The reaction O-H* + SiH3Cl → O-SiH3* + HCl on amorphous HfO2 with 6.7×10¹⁴ OH/cm² (1.19 nm² surface unit cell) was studied in r2SCAN+rVV10 (remark: one patch of a glass that a learned potential made; other bonds change too), where its interatomic distance across the newly formed Si–O bond in the relaxed product equals 1.62 Å.